DFT results

hybrid DFT (HSE06) run on Cs2TiSe3 (Cmcm), -1% (010) biaxial strain finished: theoretical smallest direct gap = 1.754 eV, energy relative to the unstrained cell = 0.940 meV/atom, mean in-plane stress, positive in tension = -0.429 GPa
hybrid DFT (HSE06) run on ordered SrBr0.75Cl1.25 (Pm), sheared by +1.8% between the [100] and [010] axes finished: theoretical smallest direct gap = 6.174 eV
GLLB-SC run on CdSiN2 (I-42d) finished: theoretical smallest direct gap = 3.462 eV
DFT (PBEsol) run on TiSSe (Pnma), lattice fixed to that of ZrSSe finished: theoretical smallest direct gap = 0.581 eV